{"compound": "bare ruthenium(0001)", "system": "tricarbonyl(trimethylenemethane)ruthenium adsorbed on a full inhibitor layer of (dimethylamino)dimethyl(3,3,3-trifluoropropyl)silane (bound by SiMe2(C2H4CF3)(NMe2) → SiC7H15NF3* + ½ H2; 1.9 per nm²), less one molecule per cell,, slab cell with a surface area of 1.57 nm²", "method": "transition-state theory on optB88-vdW//r2SCAN+rVV10", "remark": "not checked against measurements; with estimated vibrations", "Arrhenius E_des for intact molecular desorption at 250 °C [eV]": 1.12, "log10 of the first-order rate constant for molecular desorption in s⁻¹ at 150 °C": 4.8, "log10 of the first-order rate constant for molecular desorption in s⁻¹ at 250 °C": 7.4, "log10 of the first-order rate constant for molecular desorption in s⁻¹ at 350 °C": 9.1}
{"compound": "methylated amorphous SiO2 with 2.8 Si-CH3/nm² and 1.4 OH/nm² (model of SiOCH)", "system": "bis(hexafluoroacetylacetonato)copper adsorbed, 2.90 nm² supercell, gas pressure 10 Pa", "method": "transition-state theory on ωB97M-V//r2SCAN+rVV10", "remark": "not checked against measurements; one patch of a glass that a learned potential made; the slab may have a lower form", "lg θeq for molecular adsorption at 250 °C, with no reactions considered": -3.0}
{"compound": "bare W-terminated (0001) WC", "system": "MoF6 adsorbed, slab cell with a surface area of 0.88 nm²", "method": "r2SCAN+rVV10", "shortest fluorine–tungsten distance, from the molecule to the surface [Å]": 2.07, "adsorption-induced elongation of the molecule's longest-stretched Mo-F bond [%]": 12, "net Bader charge on the adsorbed molecule [e]": -1.24}
{"compound": "hydroxylated rutile SnO2(110), with 4.7 terminal OH and 4.7 bridging OH per nm²", "system": "reaction C3H9OSi* + H* → C3H10OSi at a full inhibitor layer of (dimethylamino)trimethylsilane (bound by SiMe3(NMe2) + H* → SiC3H9* + C2H7N; 2.3 per nm²), slab cell with a surface area of 1.29 nm²", "method": "rev-vdW-DF2//r2SCAN+rVV10", "remark": "r2SCAN+rVV10 missed its lab check on layers' densities and losses; sensitive to the slab's thickness", "ΔEr (products adsorbed on the surface) [eV]": 0.28, "overall reaction energy to the desorbed, non-interacting products [eV]": 2.20, "reaction energy for desorption of the gaseous product [eV]": 1.92}
{"compound": "Cl/Si0.5Ge0.5(100)-(2×1) (two Cl per dimer, one on each atom)", "system": "reaction PH2(tBu) → PH(tBu)* + H* (PH2(tBu) = (tert-butyl)phosphine), 1.22 nm² supercell, gas pressure 10 Pa", "method": "transition-state theory on HSE06-D3(BJ)//r2SCAN+rVV10", "remark": "r2SCAN+rVV10 missed its lab check on sticking probabilities; a lower, reacted state exists; one random arrangement of the alloy; with estimated vibrations", "log10 of the forward rate constant from the adsorbed state (s⁻¹) at 250 °C": 2.6}
{"compound": "bare rhodium(111)", "system": "reaction [C4H9S]* + HfCl4 → Cl* + [C4H9S]HfCl3 at a full inhibitor layer of butanethiol (bound by BuSH → C4H9S* + ½ H2; 7.0 per nm²), less one molecule per cell,, 0.99 nm² supercell, gas pressure 10 Pa", "method": "transition-state theory on rev-vdW-DF2//r2SCAN+rVV10", "remark": "not checked against measurements; a higher saddle may lie on the way; from a constrained structure, not a true saddle; its electronic state is in doubt; r2SCAN+rVV10's magnetism here may be an artefact; the reference layer relaxed to a lower form; with estimated vibrations", "Arrhenius Ea of the reaction from the adsorbed state at 250 °C [eV]": 2.88, "log10 of the forward rate constant from the adsorbed state (s⁻¹) at 250 °C": -15.7, "log10 of the reactive sticking coefficient at 250 °C": -30.0}
{"compound": "bare W(110)", "system": "reaction Hf(OiPr)4 → C12H27HfO4* + H* (by C-H scission; Hf(OiPr)4 = tetraisopropoxohafnium) at a full inhibitor layer of aniline (bound by aniline → C6H6N* + ½ H2; 2.7 per nm²), 1.48 nm² cell, gas at 10 Pa", "method": "transition-state theory on r2SCAN+rVV10", "remark": "not checked against measurements; with estimated vibrations", "log10 of the pre-exponential factor for the reaction from the adsorbed state in s⁻¹ at 250 °C": 9.6, "log10 of the forward rate constant from the adsorbed state (s⁻¹) at 250 °C": -1.2}
{"compound": "amorphous TiO2 with 4.1 OH per nm² after the reaction O-H* + Mo(PhEt)2 → O-Mo(PhEt)(PhEt·H)*", "system": "reaction Mo(PhEt)(PhEt·H)* + H2 → MoH(PhEt)(PhEt·H)* + H* (with that H on an atom that held the fragment), 1.46 nm² supercell, gas pressure 10 Pa", "method": "transition-state theory on r2SCAN+rVV10", "remark": "not checked against measurements; a by-product's leaving isn't counted; a lower path may exist; a product has no bond to the surface, and might desorb; one patch of a glass that a learned potential made; other bonds change too; the precursor's own reaction is doubtful; the product can fall back, so it assumes a further step that takes 1 s; with estimated vibrations", "log10 of the net rate per site in s⁻¹ at 150 °C, for this reaction in the absence of competing ones": -11.5, "log10 of the net rate per site in s⁻¹ at 250 °C, for this reaction in the absence of competing ones": -10.8, "log10 of the net rate per site in s⁻¹ at 350 °C, for this reaction in the absence of competing ones": -10.8, "log10 of the net rate per site in s⁻¹ at 450 °C, for this reaction in the absence of competing ones": -10.8}
{"compound": "bare Pt(111)", "system": "reaction [C2H3O2]* + MoO2Cl2 → Cl* + [C2H3O2]MoO2Cl* at a full inhibitor layer of acetic acid (bound by AcOH → C2H3O2* + ½ H2; 7.2 per nm²), 1.67 nm² cell, gas at 10 Pa", "method": "transition-state theory on optB88-vdW//r2SCAN+rVV10", "remark": "not checked against measurements; a product has no bond to the surface, and might desorb; the product can fall back, so it assumes a further step that takes 1 s; with estimated vibrations", "log10 of the net rate per site in s⁻¹ at 250 °C, for this reaction in the absence of competing ones": -10.9, "log10 of the net rate per site in s⁻¹ at 400 °C, for this reaction in the absence of competing ones": -9.4, "log10 of the net rate per site in s⁻¹ at 550 °C, for this reaction in the absence of competing ones": -10.0}
{"compound": "amorphous HfO2 with 6.7 OH per 100 Å² of surface", "system": "reaction O-H* + SiCl4 → O-SiCl3* + HCl, slab cell with a surface area of 1.19 nm²", "method": "optB88-vdW//r2SCAN+rVV10", "remark": "r2SCAN+rVV10 missed its lab check on barriers; a lower path may exist; an adduct forms first, over the path's highest saddle; one patch of a glass that a learned potential made; the saddle may be that of another motion", "ΔE‡ (from the adsorbed state) [eV]": 0.64, "transition-state energy (relative to the separated reactants, after an earlier step) [eV]": -0.66, "transition-state energy of an earlier step on adsorption (relative to the separated reactants) [eV]": -0.15}
{"compound": "amorphous Si3N4 surface with 4.3 NH2 nm⁻² and 4.3 NH nm⁻²", "system": "reaction C11H19O2* + H2O → Hthd + OH* at a full inhibitor layer of 2,2,6,6-tetramethyl-3,5-heptanedione (enol) (bound by Hthd + NH2* → C11H19O2* + NH3; 1.7 per nm²), 1.16 nm² supercell, gas pressure 10 Pa", "method": "transition-state theory on HSE06-D3(BJ)//r2SCAN+rVV10", "remark": "r2SCAN+rVV10 missed its lab check on layers' densities and losses; crowded by its periodic images; its edge-sharing tetrahedra may be unusually reactive; one patch of a glass that a learned potential made; the slab has a lower form", "Arrhenius Ea of the reaction from the adsorbed state at 250 °C [eV]": 0.80, "log10 of the forward rate constant from the adsorbed state (s⁻¹) at 250 °C": 3.1}
{"compound": "bare copper(111)", "system": "(ethylcyclopentadienyl)(pyrrolyl)ruthenium adsorbed on a full inhibitor layer of butanethiol (bound by BuSH → C4H9S* + ½ H2; 6.1 per nm²), less one molecule per cell,, 1.48 nm² supercell, gas pressure 10 Pa", "method": "transition-state theory on optB88-vdW//r2SCAN+rVV10", "remark": "not checked against measurements; with estimated vibrations", "lg θeq for molecular adsorption at 250 °C, with no reactions considered": -6.6}